At the r²SCAN level, the (211) surface of Ti4N5 (I4/m) (slab: large) shows a ΔE_Cl* (r2SCAN) of -2.76 eV, a r²SCAN adsorption energy of OH of -2.45 eV and an atomic chlorine adsorption energy minus OH adsorption energy from the r²SCAN meta-GGA of -0.307 eV.
According to r²SCAN, the (001) TaCuGe2 surface (P4/nmm) (slab: large) has a ΔE_Cl* (r2SCAN) of -1.44 eV.